First-principles data

gas-phase reaction S(NMe2)2 → SH(NMe2) + MeN=CH2
functional: PBE0-D3(BJ)
remark: not checked against measurements
reaction enthalpy at 298 K: 73.9 kJ/mol
reaction entropy at 298 K and 1 bar: 178 J/(mol K)

tetragonal (P42/nmc) ZrO2 with Ge on 25% of the cation sites, stress-free, one quasi-random Zr24Ge8O64 cell
functional: DFT (PBEsol)
remark: the same calculation in r2SCAN+rVV10 missed its lab check; the monoclinic phase is strongly distorted; the tetragonal cell is distorted, and is tetragonal only on average
energy relative to the monoclinic phase: 5.5 meV per formula unit

wurtzite aluminum nitride, boron–vacancy defect pair (B_Al–V_Al), charge -2, spin 1/2, about C1 symmetry, nucleus: Al with 4 N at 1.87 to 1.92 Å, 4.29 Å from the atom with the most spin
functional: PBEsol on HSE06 geometries
remark: the isotropic part lacks core polarization
isotropic ²⁷Al hyperfine coupling a: 13.3 MHz
axial ²⁷Al hyperfine coupling b (A∥ = a + 2b): 2.86 MHz

amorphous HfO2 with 6.7×10¹⁴ OH/cm², tricarbonyl(trimethylenemethane)ruthenium adsorbed on a full inhibitor layer of butylphosphonic acid (bound by BuPO3H2 + OH* → PC4H10O3* + H2O; 3.3 per nm²), less one molecule per cell,, slab cell with a surface area of 1.19 nm²
functional: optB88-vdW//r²SCAN+rVV10
remark: not checked against measurements; one patch of a glass that a learned potential made
molecular adsorption energy (negative if bound): -1.00 eV

homogeneous gas reaction in which MoF5 and Zn(C2H5)2 swap ligands to yield Mo(C2H5)F4 and Zn(C2H5)F
functional: collision theory for hard spheres 5 Å across
remark: not checked against measurements; no saddle was found, and the real rate may be far lower
log10 of an upper bound on the rate constant in cm³ molecule⁻¹ s⁻¹ (100 °C, high-pressure limit): -9.6
log10 of an upper bound on the rate constant in cm³ molecule⁻¹ s⁻¹ (200 °C, high-pressure limit): -9.5
log10 of an upper bound on the rate constant in cm³ molecule⁻¹ s⁻¹ (300 °C, high-pressure limit): -9.5
log10 of an upper bound on the rate constant in cm³ molecule⁻¹ s⁻¹ (400 °C, high-pressure limit): -9.5

a-InGaZnO4 surface, OH coverage 6.9 nm⁻², reaction O-H* + O-ZnEt* → (O)2Zn* + C2H6 (later ligand exchange; following O-H* + ZnEt2 → O-ZnEt* + C2H6; the grafted Zn is bonded to two O of the surface), lateral cell area of 1.16 nm²
functional: r²SCAN+rVV10
remark: one patch of a glass that a learned potential made
H-C distance at the transition state (a bond that the reaction forms): 1.37 Å
Zn-O distance at the transition state (a bond that the reaction forms): 2.16 Å
O-H distance at the transition state (a bond that the reaction breaks): 1.31 Å
Zn-C distance at the transition state (a bond that the reaction breaks): 2.13 Å
lower bound on the transition state's imaginary frequency: 1281 cm-1

O-precovered Ru(0001) (0.25 ML, hcp sites, 2×2), Cl atom (bonded to Mo; one of 2 alike) of intact adsorbed MoCl5, adsorbate coverage of 0.99 per nm²
functional: RPBE ΔSCF on r²SCAN+rVV10 geometries
remark: not checked against measurements; at best metastable, as a reacted form is lower
core-level Cl 2p3/2 binding-energy shift (relative to Cl bonded to H in gaseous HCl, after adding the adsorbate-free surface's work function): -5.17 eV

gaseous SeCl(SMe), name: chloro(methanethiolato)selenium
functional: PBE0-D3(BJ)//ωB97X-D3(BJ)
remark: not checked against measurements
vertical ionization energy: 8.90 eV
adiabatic ionization energy: 8.48 eV
vertical electron affinity: 0.44 eV
adiabatic electron affinity: 1.66 eV
anion vertical detachment energy: 2.88 eV

gaseous AlH3⁺, doublet, cation of: aluminium trihydride
functional: ωB97X-D3(BJ)
zero-point energy: 0.415 eV

α-cristobalite SiO2(101) with 4.9 NH2 per nm², reaction N-H* + InMe3 → N-InMe2* + CH4 (first ligand exchange), 1.63 nm² cell
functional: r²SCAN+rVV10
remark: the surface is metastable, as it has a lower form
zero-point correction to the activation barrier (from the adsorbed state): -0.13 eV
zero-point correction to the transition-state energy (relative to the separated reactants): -0.12 eV
zero-point correction to the adsorption energy before reaction: 0.01 eV
zero-point correction to the reaction energy (from the separated reactants to the separated products): -0.03 eV

the reaction CH2N* → CH2* + N* on Si-terminated MnP-type RhSi(011) (axes b < a < c)
functional: r²SCAN+rVV10//rev-vdW-DF2
remark: not checked against measurements
reaction energy (each species adsorbed separately): 0.91 eV

the Σ3 (11-1)/(-1-15)[1-10] asymmetric tilt grain boundary in bcc W
functional: PBEsol + Landauer transport
remark: the same calculation in r2SCAN missed its lab check
specific resistance: 1.13 fΩ m²
mean electron reflection probability (incident from the (11-1) grain): 50.8 %
mean electron reflection probability (incident from the (-1-15) grain): 52.2 %
Landauer conductance per area: 0.4564 ×10¹⁵ S/m²